DFT results

Q: What does DFT-r2SCAN give for tetragonal Sc2Zn2Al (P4/mbm, No. 127)?
A: The R(450 nm) is 54 %, the R(550 nm) is 57 %, the R(633 nm) is 55 % and the R(650 nm) is 56 %.

Task: estimate the DFT-r2SCAN result for tetragonal Sc2Mg2Ag2CdTl (P-4m2, No. 115).
Answer: R(450 nm) 46 %, R(550 nm) 37 %, R(633 nm) 48 % and R(650 nm) 50 %

Q: What does DFT-r2SCAN give for ErAu (Cmcm)?
A: The R(450 nm) is 58 %, the R(550 nm) is 61 %, the R(633 nm) is 65 % and the R(650 nm) is 65 %.

Task: estimate the DFT-r2SCAN result for tetragonal LaAu8Al4 (I4/mmm, No. 139).
Answer: R(450 nm) 56 %, R(550 nm) 67 %, R(633 nm) 70 % and R(650 nm) 70 %

Q: What does DFT-r2SCAN give for SrZn3Sn3 (R-3m)?
A: The R(450 nm) is 66 %, the R(550 nm) is 64 %, the R(633 nm) is 62 % and the R(650 nm) is 63 %.

Task: estimate the DFT-r2SCAN result for cubic Mg2NiPt (Fm-3m, No. 225).
Answer: R(450 nm) 57 %, R(550 nm) 63 %, R(633 nm) 68 % and R(650 nm) 68 %

Task: estimate the DFT-r2SCAN result for orthorhombic Ba2SnGe (Amm2, No. 38).
Answer: R(450 nm) 47 %, R(550 nm) 41 %, R(633 nm) 42 % and R(650 nm) 41 %

Task: estimate the r2SCAN+rVV10 result for orthorhombic Ag2InSiTe4 (Fmm2, No. 42).
Answer: R(450 nm) 31 %, R(550 nm) 27 %, R(633 nm) 26 % and R(650 nm) 26 %